DFT results

With LDA on r2SCAN+rVV10 geometries, we obtain for a slab model of the orthorhombic Pca21 Hf0.5Zr0.5O2 (001) surface (free-standing, 3 cation layers) (adsorbate-free, polar along c, Hf and Zr ordered in alternate layers) (remark: not checked against measurements) a bulk energy difference ΔE, parent phase minus monoclinic (P21/c) phase of 43.9 meV per cation.
With r2SCAN+rVV10, we obtain for a ferroelectric Pca2_1 Hf0.5Zr0.5O2(111) film sandwiched between Ru(0001) electrodes under short-circuit conditions (6 cation planes thick, ordered alloy, at -1% biaxial strain, hcp Ru strained to fit the film, abrupt single-domain model, polarization counted from cubic fluorite) (remark: not checked against measurements) a through-thickness electric field in the film (positive along P, negative against it) of 1.6 MV/cm.
Calculations on a surface O atom (bonded to 2 Hf, and to Si of the adsorbate; accepting an H bond from O; 0.1 Å below the adsorbate-free surface's top heavy atom) beside reacted SiMe3Cl (split into C3H9Si (on O) and Cl (on Hf)) on monoclinic HfO2(001) hydroxylated to 7.6 bridged OH groups/nm² (coverage = 0.95/nm2) with PBEsol ΔSCF on r2SCAN+rVV10 geometries (remark: its lab check passed, but had no case like this; other products may be lower) yield an E_B(O 1s) (adsorbate-free surface E_vac = 0, calibrated to one experimental line) of 536.26 eV and a XPS chemical shift of O 1s from the substrate component of 0.85 eV.
Calculations on the reaction BH2* + H* → BH* + H2(g) (elimination from an adsorbed fragment; the group's H leaves with the other site's H) at the two atoms of one dimer (Si-BH2 and Si-H) on H-terminated Si(001)-(2×1) except at the reaction site (slab model with a 2.36 nm² lateral cell) with r2SCAN+rVV10 (remark: not checked against measurements) yield a reaction energy to infinitely separated products (best site among those sampled) of 1.58 eV.
With RPBE//rev-vdW-DF2, we obtain for the fragmentation Ta(NH2)Cl5(a) → TaCl5(a) + NH2(a) on (10-11)-oriented ε-TaN with nitrogen termination (remark: this method puts whole depositions too far uphill) a ΔE of reaction with adsorbates at infinite separation of -2.07 eV.
With transition-state theory on r2SCAN+rVV10, we obtain for the reaction Si-H* + BuSH → Si-SBu* + H2 (BuSH = butanethiol) on α-cristobalite SiO2(101) slab with 4.9 Si-H terminations per nm² of surface (1.63 nm² slab cell, gas phase at 10 Pa) (remark: this method missed its lab check on sticking probabilities) an activation energy for reaction out of the adsorbed state from the Arrhenius equation at 250 °C of 1.87 eV, a lg(A/s⁻¹) for the forward reaction of the adsorbed reactant, T = 250 °C of 11.7, a lg(k/s⁻¹) for the reaction starting from the adsorbed state, 250 °C of -6.3, a log k_b (base 10, backward reaction, s⁻¹) at 250 °C of -13.8 and a log10 of the fraction of impinging molecules that react at 250 °C of -20.0.
Calculations on P21/c ZrO2 co-doped with 6.25% Gd on the cation sublattice and 3.12% F on the anion sublattice (zero pressure, one Zr30Gd2O62F2 SQS) with r2SCAN (remark: not checked against measurements) yield a ⟨ε_∞⟩ of 4.74.
Calculations on polar Pca2₁ ZrO2 containing Y on 6.25% of cation sites together with compensating O-site vacancies on 1.56% of O sites (lattice-matched to the polar phase's (111) plane under +1% biaxial strain, own minimum-energy orientation, cation disorder from a single Zr30Y2O63 SQS) with HSE06 on r2SCAN+rVV10 geometries (remark: not checked against measurements) yield a ΔE vs. polar Pca21 film of 0.0 meV per formula unit.
With r2SCAN, we obtain for the asymmetric 80° (-8 5 3 1)/(1 3 -4 -11) grain boundary in hcp Ru an excess volume per area, ΔV/A of 0.24 Å and a minimum Ru-Ru internuclear distance of 2.39 Å.
With HSE06 on r2SCAN+rVV10 geometries, we obtain for a slab model of the orthorhombic Pca21 ZrO2 (001) surface (free-standing, 6 cation layers) (c-axis polarization, 1×2 surface periodicity, positive face gaining and negative face losing 1 O²⁻ per 53 Å²) (remark: this method missed its lab check; the k-mesh can miss a band edge) an ionisation potential from the bulk valence band maximum at the positively polarised face of 8.16 eV and an ionisation energy I from bulk E_v at the surface with negative bound charge of 8.74 eV.
Calculations on the second transition state in the aqueous cleavage of the Si-N bond of Si(OH)F2-NHSiH3 (a cluster model of silicon nitride) by HF with H3O⁺ (3 further explicit waters, etchant at 1 mol/L, its parts already together, associative path; at this point: 2 H transfers) with B3LYP-D4/C-PCM yield a silicon–nitrogen separation along the bond to the leaving group of 1.781 Å and an imaginary frequency (absolute value) of 926 1/cm.
With r2SCAN, we obtain for an O atom (bonded to 1 In, 1 Ga and 1 Zn; 3.39 Å from the defect) at interstitial H (charge -1; as a hydroxyl; nearest metals Ga at 2.2 Å, Ga at 2.5 Å, Ga at 2.7 Å, Zn at 2.8 Å and In at 3.0 Å) in amorphous-phase InGaZnO4 (remark: not checked against measurements; a learned potential made the glass; metals trap two of the electrons, and in HSE06 such forms are almost never as stable as charge +1; includes a lasting rearrangement of the glass; without the cell's charged background, about 0.2 eV higher per unit of positive charge; with the core hole its sign may differ) an O 1s XPS binding energy shift (initial-state approximation) referenced to the mean of all O sites in the defect-free film of -0.90 eV and an initial-state O 1s core-level shift (CLS) from the same atom's binding energy in the pristine structure of -0.33 eV.
Calculations on Al(CH3)2* + TiF4* -> Al(CH3)2F* + TiF3* on Al-terminated Al3Ti (110) with harmonic transition-state theory on RPBE//rev-vdW-DF2 (remark: the saddle has no imaginary mode on a rigid slab) yield a log10 of the site-normalized forward rate constant in s⁻¹ at unit coverages, 200 °C of 5.9, a log10 of the site-normalized forward rate constant in s⁻¹ at unit coverages, 300 °C of 7.1, a log10 of the site-normalized forward rate constant in s⁻¹ at unit coverages, 400 °C of 7.9 and a log10 of the site-normalized backward rate constant in s⁻¹ at unit coverages, 300 °C of 10.6.
With r2SCAN+rVV10//rev-vdW-DF2, we obtain for the reaction Pt(acac)2* + H* → Pt(acac)* + Hacac* on Si-terminated PtSi(011) (axes b < a < c) (Hacac: acetylacetone (enol), acac: acetylacetonate) (remark: the same calculation in rev-vdW-DF2 missed its lab check; a much lower path may exist; DFT didn't follow the whole path) an E_act vs. separately adsorbed reactants of 1.38 eV.
Calculations on SrAu2 (Imma) (r2SCAN structure, axes a < b < c) with LAK yield an areal ballistic conductance for transport normal to the (001) plane of 0.378 ×10¹⁵ S/m², an areal ballistic conductance for transport normal to the (100) plane of 0.394 ×10¹⁵ S/m², an areal ballistic conductance for transport normal to the (010) plane of 0.279 ×10¹⁵ S/m², an areal ballistic conductance for transport normal to the (110) plane of 0.389 ×10¹⁵ S/m², an areal ballistic conductance for transport normal to the (101) plane of 0.394 ×10¹⁵ S/m² and an areal ballistic conductance for transport normal to the (011) plane of 0.340 ×10¹⁵ S/m².
Calculations on the gas-phase reaction CH3CHNC(CH3)NC(CH2)CH3 → CH3C(CH2)NCCH3 + CH3CHN with RPBE//PBE0-D3(BJ) (remark: not checked against measurements) yield a reaction enthalpy at 298 K of 273.1 kJ mol⁻¹.